compound, symmetry, functional, result
SrBeO2, I-42d, "diffusion Monte Carlo on cohesion (with LDA's fixed nodes, against r2SCAN)", DMC correction to the cohesive energy -0.14 eV/atom
Au2Si3Bi, P-1, DFT-r2SCAN, mean atomic volume 22.2 A^3/atom
CuSiO3, Cmc21, r2SCAN+U, bulk modulus K 41 GPa
V4Si, R-3c, DFT-r2SCAN, formation enthalpy -0.42 eV/atom